Calculated properties

tetragonal ordered Sr0.5Ca0.5HfO3 (P4/mmm), P = 8 GPa by HSE06@PBE => calculated lowest direct bandgap 5.763 eV
Ge3Si2 (R3m) by PW91 => calculated lowest direct bandgap 0.483 eV